{"formula": "rock-salt scandium monocarbide", "xc": "r²SCAN", "density ρ [g cm⁻³]": 3.70, "energy above the convex hull of competing phases [meV/atom]": 346, "crystal binding energy relative to isolated atoms [eV/atom]": 6.07, "DOS at the Fermi level [per eV per atom]": 0.68, "measured": "density 3.59 g/cm³"}
{"formula": "Nb₇Rh", "sg": "R3̄m", "xc": "r²SCAN", "density ρ [g cm⁻³]": 8.99, "energy above the convex hull of competing phases [meV/atom]": 14, "crystal binding energy relative to isolated atoms [eV/atom]": 6.47, "DOS at the Fermi level [per eV per atom]": 0.74}
{"formula": "PrPt4In", "sg": "F-43m", "xc": "r²SCAN", "density ρ [g cm⁻³]": 15.23, "energy above the convex hull of competing phases [meV/atom]": -9, "DOS at the Fermi level [per eV per atom]": 0.53}
{"formula": "Ag₂CdGeSe₄", "sg": "I4̄", "xc": "r²SCAN+rVV10", "density ρ [g cm⁻³]": 5.72, "energy above the convex hull of competing phases [meV/atom]": 11, "crystal binding energy relative to isolated atoms [eV/atom]": 3.16}
{"formula": "Mg2Zr3O8", "sg": "C2/m", "xc": "r²SCAN", "density ρ [g cm⁻³]": 4.44, "energy above the convex hull of competing phases [meV/atom]": 181, "crystal binding energy relative to isolated atoms [eV/atom]": 6.65}
{"formula": "Rb₂LiAsO₄", "sg": "Cmc2₁", "xc": "r²SCAN", "density ρ [g cm⁻³]": 3.93, "energy above the convex hull of competing phases [meV/atom]": -8, "crystal binding energy relative to isolated atoms [eV/atom]": 4.11}
{"formula": "Mg₅Hf₃", "sg": "P6̄m2", "xc": "r²SCAN+rVV10", "density ρ [g cm⁻³]": 6.11, "energy above the convex hull of competing phases [meV/atom]": 26, "crystal binding energy relative to isolated atoms [eV/atom]": 3.62, "DOS at the Fermi level [per eV per atom]": 0.47}
{"formula": "NbIn", "sg": "P4/mmm", "xc": "r²SCAN+rVV10", "density ρ [g cm⁻³]": 8.96, "crystal binding energy relative to isolated atoms [eV/atom]": 4.75, "DOS at the Fermi level [per eV per atom]": 0.595}